Calculated properties

Gd₅Zn₂As₃O₅ (P3m1), gap: HSE06, wavelength: 248, period: 100, width: 30, height: 150 / r²SCAN with the gap of HSE06, with independent particles / film RI at 248 nm 2.66 / k_film(248 nm) 1.68